Simulation summary

Calculations on an N vacancy with extra O near the Si3N4/SiO2 interface (0.7 Å into the a-Si3N4 from interface 1) with r²SCAN (remark: one site in one model; the glass itself may hold the carrier; the same calculation in HSE06 missed its lab check) yield a +1/-1 CTL referenced to the VBM of amorphous Si3N4 of 2.60 eV.